Task: estimate the r2SCAN+rVV10 result for the etch step (*Si)2SnCl2 + Cl2(g) → (*Si)SnCl3 + *SiCl (Cl2 breaking the Sn-Si back bond; once the site has reacted with 1 Cl2; Sn in place of the reacting Si atom) on (2×1)-reconstructed Si(100) surface with each dimer atom capped by a single Cl (cell area 1.18 nm²) (remark: includes the strain of a crowded layer).
Answer: ZPE(adsorbed reactant state) − ZPE(separated reactants) 0.02 eV

Q: What does r2SCAN+rVV10 give for the reaction GeCl4(g) → GeCl3* + Cl* (dissociative adsorption; GeCl3 goes to the Ge rest atom and Cl to the Ge adatom) at an adatom and the nearest rest atom (bare Ge and bare Ge) on clean Ge(111)-2×2 with adatoms (1.66 nm² cell)?
A: The change in the pre-reaction adsorption energy on including ZPE is 0.00 eV and the ZPE correction to the reaction energy, separated reactants → product is 0.02 eV.

Q: What does r2SCAN+rVV10 give for the ligand transfer F* + Sn(acac)2 → acac* + SnF(acac), which hands acac to the added Zr atom (originally bonded to 6 F) on β-ZrF4(100) decorated with a single ZrF4 unit (1.54 nm² supercell) (remark: crowded by its periodic images)?
A: The ZPE contribution to the adsorption energy of the unreacted adsorbed state is 0 eV.